Simulation summary

Mg₅Zr₂Ta₂ (space group Immm); optB88-vdW; density of states within about 0.4 eV of the Fermi level 0.700 states/eV per atom
Hf₆CN₂ (space group P-31m), neutral N vacancy defect, 27-atom supercell; r2SCAN+SOC; density of states within about 0.4 eV of the Fermi level 0.668 states/eV per atom
YTaCo₄B₄ (space group P4/mmm), neutral Ta vacancy defect, 40-atom supercell; OFR2; density of states within about 0.4 eV of the Fermi level 0.492 states/eV per atom
Pt₂Sn₃ (space group P6₃/mmc), Cd replacing Sn (10-fold site), with 16.7% cadmium; SCAN+rVV10; density of states within about 0.4 eV of the Fermi level 0.288 states/eV per atom
Ba₃TaSn₂O₉ (space group P4/mmm); rMS-RPBEl; density of states within about 0.4 eV of the Fermi level 0.108 states/eV per atom
La₂Au₂Al (space group P4/mbm); vdW-DF3-opt2; density of states within about 0.4 eV of the Fermi level 0.726 states/eV per atom
Ba₅Al₅Sn (space group P-6m2), Cd replacing Sn, 1 in every 4 substituted; HSEsol; density of states within about 0.4 eV of the Fermi level 0.381 states/eV per atom
FePd₂Au (space group P4/mmm), neutral Fe vacancy defect, 32-atom supercell; DFT (r2SCAN); density of states within about 0.4 eV of the Fermi level 0.576 states/eV per atom; spin polarisation near the Fermi level -54.61 %; net spin moment of the cell 27.63 μB; largest spin moment on one atom 3.378 μB